Calculated properties

Ca3Cu2Zn2As4 (P-3m1, #164), Cu_Zn by DD-RSH-CAM => transition level above valence band (0/-1) 0.00 eV, transition level below conduction band (0/-1) 0.77 eV
TaOAt2 (C2/m, #12) by r2SCAN+rVV10 => exfoliation energy 18.0 meV/Å², exfoliation energy 67 meV/atom, layer ionisation energy 4.61 eV